Computed values

Q: What does r2SCAN+rVV10 give for a (001)-oriented surface of yttrium silver telluride (YAgTe2) in P-421m?
A: The ionization potential (IP) is 5.34 eV.

Task: estimate the GW (G₀W₀@r2SCAN) result for Al2SiS in I-42d.
Answer: calculated bandgap energy 1.99 eV

Task: estimate the r2SCAN+rVV10 result for the (111) surface of AlSb2Te in P4/mmm (remark: perhaps lowered by a distortion).
Answer: surface energy per unit area 0.37 J/m^2

Task: estimate the HSE06 with independent particles, at long wavelengths result for stannite Cu2CdSiTe4 in I-42m.
Answer: static birefringence Δn (HSE06, IPA) 0.081 and HSE06 independent-particle refractive index in the long-wavelength limit 2.94

Q: What does r2SCANh give for NdAl3(BO3)4 in R32 (remark: 4f levels left out)?
A: The calculated lowest direct bandgap is 6.97 eV and the calculated band-gap energy (incl. SOC) is 6.87 eV.

Q: What does r2SCAN give for the (100) surface of Hf3ZrN in Cm?
A: The surface energy per unit area is 2.15 J/m^2.

Task: estimate the r2SCAN result for the (0001) surface of Mg8ZnN6 in P63/mcm (remark: may be polar).
Answer: surface energy per unit area 1.59 J/m^2

Task: estimate the the Bethe-Salpeter equation for an X-ray absorption spectrum (on r2SCAN's bands) result for Ba2PbCeO6 in P21/c (element: O) (remark: at one of O's 3 sites).
Answer: BSE absorption cross-section at the first O K-edge peak 1.54 Mb